DFT results

Within r2SCAN, Ge-substituted Pbca ZrO2 (antipolar orthorhombic), Ge/(all cations) = 6.25% (epitaxially strained to the (001) plane of the polar phase at 0% biaxial strain, in its own lowest-energy orientation, single Zr30Ge2O64 SQS) (remark: not checked against measurements) is found to have a computed band-gap energy (counting any defect levels) of 3.79 eV.
Within HSE06 on r2SCAN+rVV10 geometries, rutile-type TiO2 with 1 substitutional Mg on the Ti sublattice and 1 vacancy on the O sublattice per 8-formula-unit cell (lowest-energy arrangement considered, (110) film with in-plane lattice parameters fixed to those of MoO2, SG P1) (remark: not checked against measurements; for one orientation of the dopants) is found to have a computed band-gap energy of 4.04 eV.
Within r2SCAN+rVV10, the perovskite polymorph of CaTiO3 ((111) film at +2% biaxial strain, space group Pc) (remark: not checked against measurements) is found to have a computed band-gap energy of 2.93 eV.
zincblende ZnO with 33.3% Mg cation substitution (zero pressure, one Zn32Mg16O48 SQS) was studied in HSE06 on r2SCAN+rVV10 geometries (remark: this method missed its lab check), where its computed band-gap energy (counting any defect levels) equals 3.20 eV.
P21/c ZrO2 co-doped with 12.5% La and 6.25% Ce on the cation sublattice, charge-compensated by vacancies on 3.12% of O sites (zero pressure, one Zr26La4Ce2O62 SQS) was studied in HSE06 (remark: not checked against measurements), where its computed band-gap energy (counting any defect levels) equals 3.95 eV.
polar orthorhombic Hf0.5Zr0.5O2 (space group 29) with cation-site Y at 6.25% and compensating O vacancies on 1.56% of the O sublattice (epitaxially strained to the (111) plane of the polar phase at +2% biaxial strain, in its own lowest-energy orientation, single Hf15Zr15Y2O63 SQS) was studied in PBEsol (remark: not checked against measurements), where its computed band-gap energy (counting any defect levels) equals 3.45 eV.
polar orthorhombic (Pca21) ZrO2 (epitaxial constraint: polar phase (001), biaxial strain +2%, orientation chosen by lowest energy for this phase) was studied in r2SCAN+rVV10 (remark: not checked against measurements), where its computed band-gap energy equals 4.30 eV.
zincblende AlN with 8.33% Er cation substitution (zero pressure, one Al44Er4N48 SQS) was studied in HSE06 on r2SCAN+rVV10 geometries (remark: this method missed its lab check; 4f levels left out), where its computed band-gap energy (counting any defect levels) equals 4.26 eV.
Y,Ga-codoped polar orthorhombic (Pca2_1) Hf0.5Zr0.5O2 with Y on 6.25% and Ga on 6.25% of the cation sites and compensating vacancies on 3.12% of the O sites (stress-free, single Hf14Zr14Y2Ga2O62 special quasirandom structure, collective polarization reversal through the nonpolar tetragonal intermediate) was studied in HSE06 on r2SCAN+rVV10 geometries (remark: the tetragonal structure is distorted), where its computed band-gap energy (at the transition state) equals 4.99 eV.
Within PBEsol, layered hexagonal (held flat) Al0.67Sc0.33N with In on 12.5% of the cation sites (stress-free, one quasi-random Al26Sc16In6N48 cell) (remark: the same calculation in HSE06 missed its lab check) is found to have a computed band-gap energy (counting any defect levels) of 1.72 eV.
rutile TiO2 with 1 Sc for Ti and 1 Sb for Ti in 8 formula units (lowest arrangement found, stress-free, space group C2/m) was studied in HSE06 on r2SCAN+rVV10 geometries (remark: not checked against measurements), where its computed band-gap energy equals 3.63 eV.
Within LDA, GaN:In (8.33 cat%), layered hexagonal structure with the layers fixed flat (zero pressure, one Ga44In4N48 SQS) (remark: the same calculation in HSE06 missed its lab check) is found to have a computed band-gap energy (counting any defect levels) of 1.48 eV.
Within HSE06 on r2SCAN+rVV10 geometries, zb-GaN:Ca,Hf with Ca on 16.7% and Hf on 16.7% of cation sites (zero pressure, one Ga32Ca8Hf8N48 SQS) (remark: this method missed its lab check) is found to have a computed band-gap energy (counting any defect levels) of 2.59 eV.
tetragonal (P42/nmc) HfO2 with In on 6.25% of the cation sites and compensating vacancies on 1.56% of the O sites (clamped to the polar phase's (111) plane at -2% biaxial strain, in its own lowest orientation, one quasi-random Hf30In2O63 cell) was studied in HSE06 on r2SCAN+rVV10 geometries (remark: not checked against measurements; the tetragonal cell is distorted, and is tetragonal only on average), where its computed band-gap energy (counting any defect levels) equals 5.51 eV.
Within rev-vdW-DF2, a 4-monolayer WSe2 film in the AbA/BcB/CaC/AbA configuration (anion positions in capital letters, lowest atomic plane first) (remark: not checked against measurements) is found to have a computed band-gap energy of 1.08 eV.
m-HfO2 (space group P21/c) with substitutional Al at 3.12% of cation sites and F at 1.56% of anion sites (zero pressure, one Hf31AlO63F SQS) was studied in PBEsol (remark: not checked against measurements), where its computed band-gap energy (counting any defect levels) equals 3.97 eV.
polar orthorhombic ZrO2 (space group 29) with cation-site Cd at 6.25% and compensating O vacancies on 3.12% of the O sublattice (stress-free boundary conditions, one quasirandom Zr30Cd2O62 simulation cell, whole-cell polarization switching that swaps polar and spacer layers) was studied in HSE06 on r2SCAN+rVV10 geometries, where its computed band-gap energy (at the transition state) equals 4.78 eV.
Within HSE06 on r2SCAN+rVV10 geometries, La,Sc-codoped polar orthorhombic (Pca2_1) HfO2 with La on 3.12% and Sc on 3.12% of the cation sites and compensating vacancies on 1.56% of the O sites (stress-free, single Hf30LaScO63 special quasirandom structure, collective polarization reversal through the nonpolar tetragonal intermediate) (remark: the tetragonal structure is distorted) is found to have a computed band-gap energy (at the transition state) of 5.65 eV.
antipolar orthorhombic (Pbca) ZrO2 with Gd on 6.25% of the cation sites and compensating vacancies on 1.56% of the O sites (clamped to the polar phase's (111) plane at 0% biaxial strain, in its own lowest orientation, one quasi-random Zr30Gd2O63 cell) was studied in HSE06 on r2SCAN+rVV10 geometries (remark: not checked against measurements; 4f levels left out), where its computed band-gap energy (counting any defect levels) equals 4.94 eV.
Within HSE06 on r2SCAN+rVV10 geometries, Si-substituted wurtzite AlN (cation-site fraction 6.25%) with compensating cation vacancies (cation-site fraction 2.08%) (zero pressure, one Al44Si3N48 SQS) (remark: this method missed its lab check) is found to have a computed band-gap energy (counting any defect levels) of 4.03 eV.
Within HSE06 on r2SCAN+rVV10 geometries, Be-doped monoclinic Hf0.5Zr0.5O2 (P21/c) with Be on 3.12% of cation sites and charge-compensating vacancies on 1.56% of O sites (epitaxially strained to the (001) plane of the polar phase at -2% biaxial strain, in its own lowest-energy orientation, single Zr16Hf15BeO63 SQS) (remark: not checked against measurements) is found to have a computed band-gap energy (counting any defect levels) of 5.29 eV.
monoclinic (P21/c) HfO2 with Sm on 6.25% of the cation sites and compensating vacancies on 1.56% of the O sites (stress-free, one quasi-random Hf30Sm2O63 cell) was studied in HSE06 on r2SCAN+rVV10 geometries (remark: not checked against measurements; 4f levels left out), where its computed band-gap energy (counting any defect levels) equals 5.49 eV.
wurtzite ZnO containing 25 at.% calcium relative to total cations ((0001) growth plane, -3% biaxial strain, disorder represented by a single quasi-random Zn36Ca12O48 supercell) was studied in LDA (remark: the same calculation in HSE06 missed its lab check), where its computed band-gap energy (counting any defect levels) equals 1.48 eV.
polar orthorhombic (Pca21) Hf0.5Zr0.5O2 with Lu on 3.12% of the cation sites and Ta on 3.12% of the cation sites (stress-free, one quasi-random Hf15Zr15LuTaO64 cell) was studied in PBEsol (remark: not checked against measurements), where its computed band-gap energy (counting any defect levels) equals 3.69 eV.